Simulation summary

NbSnS2Se2 (C2/m, #12)
functional: rVV10
heat of formation: -0.65 eV per atom